Calculated properties

1. Ag9 N1 Te3 in Pm-3m: AM05 (remark: doubtful: it includes the strain energy of another functional's geometry) ΔHf 0.31 eV per atom
2. SrLaVO4 (strontium lanthanum vanadium oxide) in Cmcm: BLYP (remark: doubtful: it includes the strain energy of another functional's geometry) ΔHf -3.12 eV per atom